DFT results

Crystal  Space group  Theory  Remark  Result
MoMn2MgO6  Pna2_1  r2SCAN+U  -  maximum atomic magnetic moment μ_max 4.13 Bohr magnetons; saturation magnetization 0.00 T; FM stabilisation energy against the most favourable competing order -13 meV per magnetic atom
Fe6PdCuAl8  R3m  r²SCAN  the magnetic order is undecided  maximum atomic magnetic moment μ_max 2.61 Bohr magnetons; saturation magnetization 0.00 T; abs(P(E_F)) 0.00 %; FM stabilisation energy against the most favourable competing order -26 meV per magnetic atom
GaMnMgCuO4  I-4  HSEsol  the magnetic order is undecided  maximum atomic magnetic moment μ_max 4.02 Bohr magnetons; saturation magnetization 0.61 T; FM stabilisation energy against the most favourable competing order -1 meV per magnetic atom
Cr3TiTe6  P-31m  SCAN  the magnetic order is undecided  maximum atomic magnetic moment μ_max 3.61 Bohr magnetons; saturation magnetization 0.45 T; abs(P(E_F)) 80 %; FM stabilisation energy against the most favourable competing order 44 meV per magnetic atom
FeYC  P4_2/mmc  r²SCAN  -  maximum atomic magnetic moment μ_max 2.02 Bohr magnetons; saturation magnetization 0.00 T; abs(P(E_F)) 0.00 %; FM stabilisation energy against the most favourable competing order -200 meV per magnetic atom
YScSi  I4/mmm  revTPSS  the magnetic order is undecided  maximum atomic magnetic moment μ_max 0.09 Bohr magnetons; saturation magnetization 0.06 T; abs(P(E_F)) 8 %; FM stabilisation energy against the most favourable competing order 1 meV per magnetic atom
RuNi2Mg2Li3O8  Cmm2  r2SCAN+U  -  maximum atomic magnetic moment μ_max 1.63 Bohr magnetons; saturation magnetization 0.00 T; FM stabilisation energy against the most favourable competing order -62 meV per magnetic atom
NbCrO4  I4_1md  r2SCAN+U  -  maximum atomic magnetic moment μ_max 2.41 Bohr magnetons; saturation magnetization 0.00 T; FM stabilisation energy against the most favourable competing order -1 meV per magnetic atom
TaSnGaS5  P1  r2SCAN+rVV10  the magnetic order is undecided  maximum atomic magnetic moment μ_max 0.07 Bohr magnetons; saturation magnetization 0.01 T; abs(P(E_F)) 27 %; FM stabilisation energy against the most favourable competing order 2 meV per magnetic atom
RuCo8BaSi4  I4/mcm  r²SCAN  the magnetic order is undecided  maximum atomic magnetic moment μ_max 1.66 Bohr magnetons; saturation magnetization 0.53 T; abs(P(E_F)) 15 %; FM stabilisation energy against the most favourable competing order 1 meV per magnetic atom
ZnCo3  Fm-3m  r²SCAN  -  maximum atomic magnetic moment μ_max 2.20 Bohr magnetons; saturation magnetization 1.34 T; abs(P(E_F)) 38 %; FM stabilisation energy against the most favourable competing order 85 meV per magnetic atom
Y2Sc2ZrP3  P21/m  r2SCAN+rVV10  -  maximum atomic magnetic moment μ_max 0.25 Bohr magnetons; saturation magnetization 0.00 T; abs(P(E_F)) 0.00 %; FM stabilisation energy against the most favourable competing order -8 meV per magnetic atom